First-principles data

Ba2SnBi2 (100) surface (No. 36), 4.7-Å-thick slab by PET-MAD-S 1.6 (machine-learned potential) → surface energy σ 0.5 J m⁻²
Hf3In4 (100) surface (No. 127), 15.2-Å-thick slab by N12 (remark: doubtful: it includes the strain energy of another functional's geometry) → surface energy σ 1.5 J m⁻²